Calculations on C at the Σ13 (510) symmetric tilt grain boundary about [001] in bcc Mo (solute coverage of one atom per 0.76 nm²) with r²SCAN (remark: only its sign was checked against measurements) yield a Rice-Wang change in the work of separation per solute atom (negative if embrittling) (solute left where the cleavage finds it) of -0.12 eV and a change in the work of separation per area (solute left where the cleavage finds it) of -0.03 J/m². Calculations on the vacancy–arsenic complex (V<sub>Si</sub>–As<sub>Si</sub>) in α-quartz SiO<sub>2</sub> (#154) (charge 0, spin 1/2, about C1 symmetry, nucleus: Si with 4 O at 1.60 to 1.61 Å, 4.13 Å from the atom with the most spin) with r2SCAN on HSE06 geometries yield a net spin on the atom (in its Voronoi cell) of 0.000 electrons. With HSE06 on r2SCAN geometries, we obtain for an O atom (bonded to 3 In and 1 Zn at 2.12 to 2.23 Å) in amorphous phase of In-Ga-Zn-O with 5:1:3 cation stoichiometry (sample 2, generated by quenching, no defect introduced) (remark: such values missed their lab check; a learned potential made the glass) a quadrupole coupling C_Q of ¹⁷O of 3.06 MHz. With ωB97X-D3(BJ), we obtain for gaseous SeHPh (name: hydrido(phenyl)selenium) a Se-H distance (center to ligand) of 1.464 Å, a Se-C distance (center to ligand) of 1.905 Å and a C-Se-H angle of 95 degrees. Calculations on tetragonal (P42/nmc) ZrO2 with La on 12.5% of the cation sites and compensating vacancies on 3.12% of the O sites (clamped to the polar phase's (111) plane at -2% biaxial strain, in its own lowest orientation, one quasi-random Zr28La4O62 cell) with r2SCAN+rVV10 (remark: the tetragonal cell is distorted, and is tetragonal only on average) yield an effective coordination number of La of 7.5, a mean bond length of La of 2.429 Å, an effective coordination number of Zr of 6.7, a mean bond length of Zr of 2.151 Å, an effective coordination number of O of 3.4 and a mean bond length of O of 2.167 Å. Calculations on gaseous Co(CO)2(NO)(PEt3) with PBE0-D3(BJ) yield a dipole moment of 5.00 D, a HOMO energy of -6.04 eV, a calculated HOMO-LUMO gap of 4.92 eV, a zero-point energy of 592.9 kJ/mol, a standard entropy at 298 K of 588 J/(mol K) and a harmonic wavenumber of the strongest infrared band of 1881 cm-1. Calculations on gaseous RuF2(CO)2⁺ (quartet, cation of: dicarbonyldifluororuthenium) with ωB97X-D3(BJ) yield a zero-point energy of 0.557 eV, a lowest harmonic wavenumber of 76 cm-1 and a highest harmonic wavenumber of 2375 cm-1. Calculations on an N atom (bonded to 2 C and Al) of intact adsorbed Al(NMe2)3 on clean RuAl(110) (areal coverage of 1.00 per square nanometer) with PBEsol ΔSCF on r2SCAN+rVV10 geometries (remark: not checked against measurements) yield a core-level N 1s binding-energy shift (relative to N bonded to 2 C and Al in gaseous Al(NMe2)3, after adding the adsorbate-free surface's work function) of -0.62 eV. Calculations on the reaction EtOH → OEt* + H* (by O-H scission; EtOH = ethanol) on bare Cu(111) (0.88 nm² cell, gas at 10 Pa) with transition-state theory on r2SCAN+rVV10 (remark: this method missed its lab check on sticking probabilities; assumes that the H is carried off) yield a log10 of the net rate per site in s⁻¹, ignoring competing reactions (150 °C) of -3.1, a log10 of the net rate per site in s⁻¹, ignoring competing reactions (250 °C) of -2.3, a log10 of the net rate per site in s⁻¹, ignoring competing reactions (350 °C) of -1.7 and a log10 of the net rate per site in s⁻¹, ignoring competing reactions (450 °C) of -1.2. Calculations on Al<sub>0.75</sub>Sc<sub>0.25</sub>N (wurtzite), B content 8.33% of cation sites ((0001) film, ε<sub>xx</sub> = ε<sub>yy</sub> = +3%, single SQS cell (Al<sub>32</sub>Sc<sub>12</sub>B<sub>4</sub>N<sub>48</sub>), lowest unconstrained switching pathway found, 48 f.u. switched) with GGA-PBEsol (remark: not checked against measurements) yield a switching barrier of 30.5 meV per formula unit. With LAK ΔSCF on r2SCAN geometries, we obtain for a Ga atom (neighbours O at 1.84, 1.86, 1.87, 1.88 and 2.14 Å; nearest metal Zn at 3.05 Å; 2.36 Å from the defect) at interstitial H (charge +1; as a hydroxyl; nearest metals Ga at 2.4 Å, In at 2.4 Å, Zn at 2.5 Å, Ga at 2.6 Å and Ga at 2.9 Å) in amorphous phase of In-Ga-Zn-O with 2:3:1 cation stoichiometry (remark: not checked against measurements; a learned potential made the glass; without the cell's charged background, about 0.2 eV higher per unit of positive charge) a core-level Ga 2p binding-energy shift (relative to its element's mean in the defect-free film) of 0.13 eV. With PBE0-D3(BJ), we obtain for gaseous cyclo[C(CCH)CHCHCHCHCH] a dipole moment of 0.72 D, a HOMO energy of -6.90 eV, a calculated HOMO-LUMO gap of 5.82 eV, a zero-point energy of 289.1 kJ/mol and a standard entropy at 298 K of 326 J/(mol K). Calculations on a free-standing slab model of the anatase (I41/amd) TiO<sub>2</sub> (001) surface containing 6 cation layers (in-plane lattice: relaxed, reference area: as cut, surfaces: bare) with PBEsol on r2SCAN+rVV10 geometries (remark: not checked against measurements) yield a surface energy (mean of both faces) of 0.84 J/m2 and a magnitude of the difference between its faces' vacuum levels of 0.00 eV. With transition-state theory on optB88-vdW//r2SCAN+rVV10, we obtain for the reaction SiMe2(tBu)(NMe2) → C8H20NSi* + H* (by C-H scission; SiMe2(tBu)(NMe2) = (tert-butyl)(dimethylamino)dimethylsilane) on bare Ru(0001) (1.01 nm² cell, gas at 10 Pa) (remark: r2SCAN+rVV10 missed its lab check on sticking probabilities) a Arrhenius activation energy of the reaction from the adsorbed state (250 °C) of 0.36 eV, a log10 of the rate constant of the reaction from the adsorbed state in s⁻¹ (250 °C) of 9.1, a log10 of the reverse rate constant in s⁻¹ (250 °C) of 2.7 and a log10 of the reaction probability per collision (250 °C) of -1.1. Calculations on the carbon interstitial in Cu<sub>3</sub>Al (#59) (a < b setting) with LAK + defect scattering theory (remark: not checked against measurements) yield a residual resistivity in the dilute limit (averaged over directions) of 12.1 μΩ cm per at.%. With r²SCAN, we obtain for an O atom (neighbours Ga at 1.78 Å (which has 4 O), Zn at 1.92 Å (4 O), Zn at 1.94 Å (3 O); 2.42 Å from the defect) at an O vacancy holding two H (charge +1; as two H on metals; the missing O was bonded to 1 In and 3 Zn; nearest metals Zn at 1.8 Å, In at 2.0 Å, Zn at 2.1 Å, Zn at 3.0 Å and Zn at 3.1 Å) in amorphous InGaZnO4 of low density (4.75 g/cm³) (remark: a learned potential made the glass; the structure isn't a minimum in HSE06; this form is never the stable one in HSE06) an isotropic ¹⁷O hyperfine coupling of -29.5 MHz, a principal ¹⁷O hyperfine value (smallest in size) of -8.3 MHz, a principal ¹⁷O hyperfine value (middle in size) of -8.4 MHz and a principal ¹⁷O hyperfine value (largest in size) of -71.9 MHz. With r²SCAN, we obtain for interstitial oxygen in sapphire (Al<sub>2</sub>O<sub>3</sub>) (net magnetization 0 μB (q = 0), 1 μB (q = -1)) (remark: one charge is never the lowest (negative U); such energies were too low in their lab check) a vertical photoionization energy (electron release from charge -1) of 6.12 eV and a vertical emission energy if radiative (hole capture at charge -1) of 1.03 eV. With r2SCAN + Boltzmann transport with a constant mean free path, we obtain for Hf2Ni3Si4 (Cmce) (r2SCAN structure, axes a < c < b) (remark: not checked against measurements) a transverse orbital magnetoresistance Δρ/ρ (averaged over three axes, with field times mean free path at 100 T nm) of 1.9 %, a transverse orbital magnetoresistance Δρ/ρ (averaged over three axes, with field times mean free path at 1000 T nm) of 48 %, a longitudinal orbital magnetoresistance Δρ/ρ (averaged over three axes, with field times mean free path at 100 T nm) of 0.74 % and a longitudinal orbital magnetoresistance Δρ/ρ (averaged over three axes, with field times mean free path at 1000 T nm) of 15 %. With B2GP-PLYP-D3(BJ)//ωB97X-D3(BJ), we obtain for gaseous AlCpCl2 (name: dichloro(cyclopentadienyl)aluminium) (remark: not checked against measurements) a vertical ionization energy of 9.46 eV, an adiabatic ionization energy of 8.94 eV, an adiabatic electron affinity (the anion is rearranged) of 0.78 eV and an anion vertical detachment energy (the anion is rearranged) of 2.55 eV. With HSE06, we obtain for interstitial H in amorphous In-Ga-Zn oxide (In:Ga:Zn = 2:2:1) (32 sampled sites that can trap electrons, Fermi level at the conduction band minimum) (remark: a learned potential made the glass) a share of sites whose stable charge is +1 of 100 %. With LAK + Boltzmann transport with a constant mean free path, we obtain for covellite CuS (P63/mmc) (r2SCAN structure) (remark: the same calculation in r2SCAN missed its lab check; so anisotropic that a polycrystal's value can lie far from the mean) an apparent carrier density from the size of the mean Hall coefficient at 295 K of 1.30 ×10²² cm⁻³ and a Hall mobility at 295 K per nm of mean free path of 2.18 cm²/(V s). Calculations on a Pca2_1 Hf<sub>0.5</sub>Zr<sub>0.5</sub>O<sub>2</sub> (101) slab in vacuum (8 cation layers) (c-axis polarization, Hf and Zr occupying alternate planes, 1×2 lateral cell, adsorbed F⁻ on the positive face and F on O sites on the negative face, each at a coverage of 3 per 74 Å²) with one-shot HSE06 on r2SCAN+rVV10 orbitals and geometries (remark: not checked against measurements; the k-mesh can miss a band edge) yield an ionisation energy (polarization's positive face) of 8.12 eV, an ionisation energy (polarization's negative face) of 7.80 eV, an electron affinity (polarization's positive face) of 3.21 eV, an electron affinity (polarization's negative face) of 2.90 eV and a calculated band gap (counting any surface states) of 4.90 eV. Calculations on the tetragonal (P42/nmc) phase of HfO<sub>2</sub> doped with Pb on 6.25% of cation sites, with 3.12% of the O sites vacant for charge compensation (fully relaxed, single Hf<sub>30</sub>Pb<sub>2</sub>O<sub>62</sub> SQS) with r2SCAN+rVV10 (remark: the tetragonal cell is distorted, and is tetragonal only on average) yield a volume per cation site of 33.60 Å³. Calculations on a Zn atom (bonded to 4 O; 3.50 Å from the defect) at an O vacancy holding one H (charge +1; as H on metal; the missing O was bonded to 2 Ga and 1 Zn; nearest metals Zn at 1.9 Å, Ga at 2.1 Å, Ga at 2.2 Å, Ga at 3.2 Å and Zn at 3.2 Å) in gallium zinc oxide (amorphous, 1 Ga per 1 Zn) with LAK on r2SCAN geometries (remark: such values missed their lab check; a learned potential made the glass) yield a quadrupole coupling C_Q of ⁶⁷Zn of -27.1 MHz.